{"formula": "diamond cubic Si", "sg": "Fd-3m", "case": "C on Si's site next to Zn on Si's site, in its lowest form at each charge", "xc": "r2SCAN", "remark": "the spin is unsure", "ε(0/-1) − Ev [eV]": 0.17, "linear pressure coefficient of ε(0/-1) − E_VBM [meV/GPa]": -6, "pressure coefficient of the (0/-1) transition level relative to the conduction band, as depth below the CBM [meV/GPa]": -12}